Computed values

A neutral Ba vacancy in BiBa₃O₅ [P2₁] (barium-rich environment) was studied in r2SCAN+rVV10, where its E_f equals 5.5 eV. A neutral Ni vacancy in PtNiW [Imm2] (nickel-rich environment) was studied in r²SCAN, where its E_f equals 1.8 eV. Within r²SCAN, a neutral S vacancy in Pd₃TaLi₃S₄ [P4̄3m] (sulfur-rich environment) is found to have an E_f of 2.5 eV. A neutral O vacancy in VCu₂O₄ [I4₁/amd] (oxygen-rich environment) was studied in r²SCAN, where its E_f equals 3.6 eV. Within r²SCAN, a neutral Bi vacancy in BiOSe [I4/mmm] (bismuth-rich environment) is found to have an E_f of 2.6 eV. A neutral Si vacancy in Si₃₃C₃₁ [Pm] (silicon-rich environment) was studied in r²SCAN, where its E_f equals 0.1 eV. Within r²SCAN, a neutral C vacancy in V₄Ta₂Ti₃C₆ [C2/m] (carbon-rich environment) is found to have an E_f of 2.4 eV. A neutral Bi vacancy in Ba8Bi4ScGa3O24 [I4/mmm] (Bi-rich) was studied in r²SCAN, where its E_f equals 7.0 eV. Within r²SCAN, a neutral O vacancy in Ag2GaO3 [P63/mcm] (O-rich) is found to have an E_f of 1.9 eV. Within r2SCAN+rVV10, a neutral S vacancy in Ba₃PoS₂ [P6₃/mmc] (sulfur-rich environment) is found to have an E_f of 5.3 eV. A neutral O vacancy in KSrIrTaO6 [F-43m] (O-rich) was studied in r²SCAN, where its E_f equals 4.1 eV. A neutral S vacancy in 2H-SnS₂ (sulfur-rich environment) was studied in HSE06+D3, where its E_f equals 2.4 eV. Within r²SCAN, a neutral N vacancy in Zr₂MgN [P6₃/mmc] (nitrogen-rich environment) is found to have an E_f of 4.4 eV. Within r²SCAN, a neutral Ti vacancy in Gd2TiO5 [Pnma] (Ti-rich) is found to have an E_f of 14.0 eV. A neutral O vacancy in HfMn₂K₃O₆ [C2] (oxygen-rich environment) was studied in r2SCAN+U, where its E_f equals 4.3 eV. Within r2SCAN+rVV10, a neutral O vacancy in Ba3AuO4 [Cmmm] (O-rich) is found to have an E_f of 2.0 eV.